Calculated properties

Crystal; Space group; experiment; Functional; Result
Sc2MgTe2Br4; C2/m; -; HSE06; theoretical minimum vertical gap between the valence and conduction bands 1.82 eV
MoNbAgO6; P21; -; HSE06; theoretical minimum vertical gap between the valence and conduction bands 3.59 eV
thallous chloride; Cmcm; TlCl (Pm-3m): smallest direct gap = 3.42 eV; HSE06; theoretical minimum vertical gap between the valence and conduction bands 3.10 eV
CrSeBr; Pmmn; -; HSE06; theoretical minimum vertical gap between the valence and conduction bands 1.15 eV
AgCsIBr; Cmcm; -; HSE06; "theoretical minimum vertical gap between the valence and conduction bands 3.54 eV; theoretical SOC-corrected band gap 3.39 eV"
half-Heusler GaPtTa; -; -; HSE06; "theoretical minimum vertical gap between the valence and conduction bands 1.65 eV; crystallographic density Dx 13.62 g/cc"
V3Sc2K3O12; C2/c; -; HSE06; theoretical minimum vertical gap between the valence and conduction bands 5.03 eV
NaKP2O6; P1; -; HSE06; theoretical minimum vertical gap between the valence and conduction bands 7.05 eV
nitryl chloride; P21; -; HSE06; theoretical minimum vertical gap between the valence and conduction bands 4.79 eV
ZnK2SbCl; P63/mmc; -; HSE06; "theoretical minimum vertical gap between the valence and conduction bands 1.47 eV; theoretical SOC-corrected band gap 1.26 eV; crystallographic density Dx 3.13 g/cc; decomposition energy (negative if stable) 3 meV/atom"
KI2Cl; P2/m; -; HSE06; theoretical minimum vertical gap between the valence and conduction bands 2.05 eV
CuAc2CsSe3S; Cmcm; -; HSE06; theoretical minimum vertical gap between the valence and conduction bands 2.13 eV
CaGeTe2; R-3m; -; HSE06; theoretical minimum vertical gap between the valence and conduction bands 2.08 eV
Sn2SI2; R-3m; -; HSE06; theoretical minimum vertical gap between the valence and conduction bands 1.19 eV
BeZnBr4; I222; -; r2SCAN+rVV10; theoretical minimum vertical gap between the valence and conduction bands 4.58 eV
BiTlCs2F6; R-3; -; HSE06; theoretical minimum vertical gap between the valence and conduction bands 4.07 eV
Ca3Lu2Hf3O12; Ia-3d; -; HSE06; "theoretical minimum vertical gap between the valence and conduction bands 5.53 eV; theoretical SOC-corrected band gap 5.51 eV"
MnNaSb; P4/nmm; -; HSE06; theoretical minimum vertical gap between the valence and conduction bands 1.71 eV
Lu2CdTe4; Fd-3m; -; HSE06; theoretical minimum vertical gap between the valence and conduction bands 0.68 eV
AlLiNa2Cl6; P21/c; -; r2SCAN; theoretical minimum vertical gap between the valence and conduction bands 5.89 eV
CuBO2; R-3m; -; r2SCAN+rVV10; theoretical minimum vertical gap between the valence and conduction bands 2.17 eV
PON; Ima2; -; HSE06; "theoretical minimum vertical gap between the valence and conduction bands 6.18 eV; crystallographic density Dx 2.51 g/cc; decomposition energy (negative if stable) 31 meV/atom"
Rb3PdF5; P4/mbm; -; HSE06; theoretical minimum vertical gap between the valence and conduction bands 4.73 eV
NaPS2; C2/c; -; HSE06+D3; "theoretical minimum vertical gap between the valence and conduction bands 2.58 eV; crystallographic density Dx 2.22 g/cc"